Computed values

With HSE06+D3, we obtain for Li2CdSnTe4 [I-42m] a theoretical least direct gap of 1.73 eV, a theoretical band gap with spin-orbit coupling of 1.39 eV, a density of 5.15 g/cm³ and an energy above competing phases of 27 meV/atom.